compound  symmetry  theory  result
YCrSeO6  P-31c  r2SCAN+U  ab-plane effective electron mass 2.2 m0; effective mass of electrons along the crystallographic c axis 1.4 m0
Cs3Ce3ThSe8  R-3m  r2SCAN+rVV10  ab-plane effective electron mass 7.7 m0; effective mass of electrons along the crystallographic c axis 13 m0
CsGeI₂Br  Cm, #8  r2SCAN+rVV10  electron effective mass in a direction tilted 5 degrees from the a axis 0.12 m0; electron effective mass along the b axis 0.22 m0; electron effective mass in a direction tilted 5 degrees from the perpendicular to the ab plane 0.95 m0
Rb₄AuO₄  I4/m, #87  r²SCAN  ab-plane effective electron mass 6.6 m0
Li₄CoMnO₆  C2, #5  r2SCAN+U  effective electron mass at 2° to the [101] direction 8.5 m0; electron effective mass along the b axis 27 m0
BaGdAgSe₂S  Cmcm, #63  r2SCAN+rVV10  a-axis electron effective mass 0.47 m0; electron effective mass along the b axis 0.82 m0; effective mass of electrons along the crystallographic c axis 1.1 m0
Co(BrO₄)₂·6H₂O  P3̄m1, #164  r2SCAN+rVV10  ab-plane effective electron mass 0.83 m0; effective mass of electrons along the crystallographic c axis 0.87 m0
Rb₄PbP₂Se₈  Ibam, #72  r2SCAN+rVV10  effective mass of electrons along the crystallographic c axis 0.63 m0; a-axis electron effective mass 0.85 m0; electron effective mass along the b axis 7.6 m0